First-principles data

Crystal & Space group & Case & Functional & Remark & Result & lab value \\
\hline
monoclinic MgV$_2$O$_6$ & C2/m & +1.6% biaxial (001) strain at constant perpendicular cell length & PBEsol+U & doubtful: this method may have relaxed the cell to another structure than the given one & calculated smallest direct gap 2.974 eV & - \\
orthorhombic CsRbO$_2$ & C222$_1$ & - & GAM & doubtful: it includes the strain energy of another functional's geometry & formation energy per atom -0.79 eV/atom & - \\
Li2GaAlSe4 & I-42m & - & rMS-RPBEl & - & m$_e$* 0.24 m0 & - \\
hexagonal V$_2$CSn & P6$_3$/mmc & in the unit cell of V$_2$CGe & DFT (PBEsol) & - & bulk resistivity at room temperature 17.2 μΩ-cm & - \\
tetragonal Ba$_2$ZrTiN$_4$ & P4mm & under biaxial strain of +1.2% in the (001) plane & HSE06 hybrid DFT & - & (001) out-of-plane strain -1.295 % & - \\
monoclinic MgBeCd$_4$Se$_2$Te$_4$ & C2 & under uniaxial strain of -1% in the [010] direction & DFT (PBEsol) & - & calculated energy gap 0.95 eV & - \\
orthorhombic La$_2$Co$_4$Si$_3$Ge & Amm2 & - & r2SCAN meta-GGA & - & near-Fermi-level density of states (DOS, window half-width ≈ 0.4 eV) 0.693 states/eV per atom; largest normal-mode wavenumber at the simulation cell's Brillouin-zone center 382.0 cm-1; mixing enthalpy with respect to I4/mmm LaCo$_2$Ge$_2$ and I4/mmm LaCo$_2$Si$_2$ -0.871 meV per atom & - \\
Cd4S3Te & Cm & - & HSE12s & - & calculated energy gap 1.32 eV & - \\
trigonal Zn$_2$SiO$_4$ & P-3m1 & - & r2SCAN meta-GGA & - & formation energy per atom -2.13 eV/atom & Zn2SiO4 (willemite, R-3): formation enthalpy -379.8 kcal/mol (298 K) \\
cubic Ca$_2$AgSb & Fm-3m & - & PET-MAD-S 1.6+D3(BJ) (machine-learned potential) & - & volume 26.1 Å3/atom & - \\
rhombohedral BaLiCu$_2$ & R3m & - & SevenNet-l3i5 (machine-learned potential) & - & volume 23.6 Å3/atom & - \\
orthorhombic Zn$_2$Al & Cmmm & - & vdW-DF-cx & - & volume 15.2 Å3/atom & - \\
rhombohedral Cu$_4$Ni$_2$Sn$_3$Sb$_3$ & R32 & under biaxial strain of +1% in the (11-20) plane & PET-OMat-S (machine-learned potential) & - & volume 18.8 Å3/atom & - \\
rhombohedral Cd$_2$HgZnS$_4$ & R3m & under uniaxial strain of +3% in the [1-100] direction, other dimensions fixed & DSH+SOC & - & calculated energy gap 1.84 eV & - \\
cubic Mn$_2$CoAl & F-43m & - & r2SCAN meta-GGA & doubtful: the run may have ended in a false, metastable or unconverged electronic or spin state & max. atomic spin moment m$_s$ 3.664 μ_B & - \\
InGaP2 & P-4m2 & 3 + 3 superlattice & HISS & - & calculated energy gap 2.22 eV & InGaP2 (phase not stated): band gap 1.83 eV (p-type) \\
CsC4N3 & P-1 & - & r2SCAN meta-GGA & - & largest normal-mode wavenumber at the simulation cell's Brillouin-zone center 2283 cm-1 & - \\
orthorhombic NbWS$_4$ & Amm2 & - & GFN1-xTB (tight binding) & doubtful: it relaxed to a cell whose proportions differ from the given one's by over 8% & bulk elastic modulus 58 GPa & - \\
rock-salt HfN & Fm-3m & +1.6% uniaxial strain along [111], other dimensions held & DFT-LDA & - & near-Fermi-level density of states (DOS, window half-width ≈ 0.2 eV) 0.293 states/eV per atom; Fermi-surface average of v$_F$ 11.11 10⁵ m/s; strain energy E$_s$ 4.104 meV per atom; σ (uniaxial, tension positive) 7.358 GPa & - \\
Mg4SnGeO8 & F-43m & - & MACE-MPA-0 (machine-learned potential) & without LO-TO splitting & highest phonon wavenumber at q = 0 (without LO–TO splitting) 727 cm-1 & - \\
cubic In$_3$BN$_4$ & P-43m & - & PET-OMat-S (machine-learned potential) & - & polycrystalline shear modulus in the Voigt-Reuss-Hill approximation 77.97 GPa; VRH-averaged elastic modulus E 199.7 GPa; largest normal-mode wavenumber at the simulation cell's Brillouin-zone center 654.0 cm-1; mixing enthalpy with respect to F-43m BN and F-43m InN 302.1 meV per atom; ν$_{VRH}$ 0.281; longitudinal sound speed in the polycrystalline material 6.200 km/s & - \\
monoclinic Al$_3$GaSe$_6$ & Cm & - & r2SCAN+SOC & - & volume 27.9 Å3/atom & - \\
PdIn & R-3m & - & DFT (PBEsol) & - & calculated energy gap 0.00 eV & PdIn (B2, Pm-3m): band gap 0 eV (a metal, no gap) \\
monoclinic Cs$_4$AuI$_2$Cl & P2/m & - & DFT (PBEsol) & - & lowest Γ-point phonon frequency excluding acoustic modes (imaginary reported as negative) 20.09 cm-1; mean electronic dielectric constant ε$_∞$ 3.049; directionally averaged long-wavelength refractive index 1.746 & - \\
trigonal BaSWO$_6$ & P3 & - & DFT (PBEsol) & - & lowest Γ-point phonon frequency excluding acoustic modes (imaginary reported as negative) 62.37 cm-1 & - \\
HfZr2TiO8 & Pm & - & MACE-MPA-0+D3(BJ) (machine-learned potential) & - & volume 20.3 Å3/atom & - \\
Rb4H4TeSSe2 & Cm & on the lattice of Cs4H4TeSSe2 & r2SCAN meta-GGA & - & calculated energy gap 2.95 eV & - \\
tetragonal Ca$_4$Mn$_4$Sn$_3$Ge & I4mm & - & DFT (PBEsol) & not the ground state & near-Fermi-level density of states (DOS, window half-width ≈ 0.4 eV) 0.822 states/eV per atom; spin polarization near the Fermi level -13.70 %; polycrystalline shear modulus in the Voigt-Reuss-Hill approximation 26.11 GPa; VRH-averaged elastic modulus E 66.46 GPa; stiffness matrix element C11 79.71 GPa; stiffness matrix element C12 29.41 GPa & - \\
monoclinic Mg$_2$AgZn$_2$Hg & C2/m & - & r2SCAN meta-GGA & - & calculated density 7.425 g/cc; ⟨d$_{NN}$⟩ 2.783 Å; a-axis length 9.264 Å; cell length b 5.178 Å; lattice constant c 5.573 Å; angle β between the conventional lattice vectors a and c 125.3 deg & - \\
tetragonal SrRh$_2$B$_2$N & I4/mmm & P = 2.5 GPa & SevenNet-l3i5 (machine-learned potential) & - & volume 12.9 Å3/atom & - \\
tetragonal Sr$_2$Ir$_2$GaGe & P4mm & - & DFT (PBEsol) & - & formation energy per atom -0.56 eV/atom & - \\
hexagonal InCu & P6$_3$/mmc & - & SCAN & - & calculated energy gap 0.00 eV & - \\